Computed values

4H-carborundum, substitutional Ge impurity at the Si site paired with a substitutional F impurity at the C site, 4H structure, charge state -1, at the carbon site coordinated by 4 Si at 1.88 to 1.90 Å and the silicon site coordinated by 4 C at 1.88 to 1.89 Å; r2SCAN; net Bader charge of one silicon atom located 2.2 Å from the centre of the defect 2.24 e; net Bader charge of one silicon atom located 2.3 Å from the centre of the defect 2.88 e; net Bader charge of one carbon atom located 2.5 Å from the centre of the defect -2.43 e; net Bader charge of one carbon atom located 2.7 Å from the centre of the defect -2.50 e; net Bader charge of one carbon atom located 2.9 Å from the centre of the defect -2.49 e; net Bader charge of one silicon atom located 2.9 Å from the centre of the defect 1.95 e
bare (10-10) face of beta-Si3N4, surface Si atom (bonded to 4 N; 0.6 Å below the adsorbate-free surface's top heavy atom; one of 3 alike) beside intact adsorbed EtOH, adsorbed at an areal density of 0.76/nm²; r²SCAN on r²SCAN+rVV10 geometries (remark: a bond of the surface opens); Bader atomic charge q(Si) in the electronic ground state 2.98 e; atoms-in-molecules (AIM) charge on Si with the core vacancy present and its charge counted 2.77 e; highest minus lowest initial-state Si 2p3/2 core-level shift (CLS) among like atoms 0.18 eV